Simulation summary

At the DFT-r2SCAN level, Be at the Al position paired with Zr at the Al position in AlN (most favourable atomic arrangement for each defect charge) (remark: not checked against measurements) shows a transition level ε(0/-1) measured from the VBM of 4.48 eV, a pressure dependence of the (0/-1) level above EV, d(ET − EV)/dP of 11 meV/GPa and a pressure coefficient of the depth of the (0/-1) charge transition level below the conduction band edge of 31 meV/GPa. At the r²SCAN+rVV10 on r²SCAN geometries level, an extra Ir atom in phosphosilicate glass with one P to eight Si (ensemble mean over amorphous models, lowest-energy site in each) (remark: not checked against measurements; the glass is a bond-switching model) shows a transition level ε(+2/+1) measured from the VBM of 1.37 eV, a transition level ε(+1/0) measured from the VBM of 1.86 eV and a transition level ε(0/-1) measured from the VBM of 4.18 eV. At the DD-RSH-CAM level, Pd on Zn's site in MgZn3Se4 in P-43m (an ordered alloy) (remark: less sure for a partly filled d or f shell) shows a transition level ε(+1/0) measured from the VBM of 0.60 eV, a transition level ε(+1/0) measured down from the CBM of 2.77 eV, a transition level ε(0/-1) measured from the VBM of 1.71 eV and a transition level ε(0/-1) measured down from the CBM of 1.67 eV. According to r²SCAN with HSE06 band edges, interstitial Cl in zinc-blende ZnS in F-43m (remark: a lower state may be missing; the host's gap may be too narrow) has a transition level ε(+1/-1) measured from the VBM of 1.79 eV and a transition level ε(+1/-1) measured down from the CBM of 1.58 eV. According to G0W0@r²SCAN + r²SCAN relaxation energies, C at the Zn position in MgZn7Se8 in #216 (ordered alloy, 24g site, 4 Se neighbours at a mean 2.46 Å) (remark: the host's gap may be too narrow; not converged with the cell's size; not checked against measurements) has a transition level ε(+2/+1) measured from the VBM of 1.04 eV, a transition level ε(+1/0) measured from the VBM of 1.52 eV and a transition level ε(0/-1) measured from the VBM of 2.25 eV. At the r²SCAN with HSE06 band edges level, Fe on Ti's site in rutile TiO2 in P42/mnm (remark: less sure for a partly filled d or f shell; a charge may not be stable; the host's gap is unsure; this method missed its lab check) shows a transition level ε(+1/0) measured from the VBM of 0.94 eV, a transition level ε(+1/0) measured down from the CBM of 2.43 eV, a transition level ε(0/-1) measured from the VBM of 1.15 eV and a transition level ε(0/-1) measured down from the CBM of 2.22 eV. At the DD-r²SCAN level, Sb at the B position in zinc-blende BAs (most favourable atomic arrangement for each defect charge) (remark: not checked against measurements) shows a transition level ε(+1/0) measured from the VBM of 1.33 eV, a pressure dependence of the (+1/0) level above EV, d(ET − EV)/dP of -3 meV/GPa and a pressure coefficient of the depth of the (+1/0) charge transition level below the conduction band edge of -3 meV/GPa. At the r²SCAN+rVV10 with HSE06 band edges level, Ba at the Ga position in GaAlSb2 in #115 (alloy with ordered site occupancies) (remark: spin-orbit coupling matters here, and is left out; this method missed its lab check) shows a transition level ε(0/-1) measured from the VBM of 0.21 eV and a transition level ε(0/-1) measured down from the CBM of 0.89 eV.